Simulation summary

[DFT-PBE] RuCoGeAl (P4mm): magnetization M = 0.10 μ_B/atom
[revTPSS] ordered Sn0.375Si0.125Ge0.5 (R3), +1% (0001) biaxial strain: density of states within about 0.2 eV of the Fermi energy = 0.333 states/eV per atom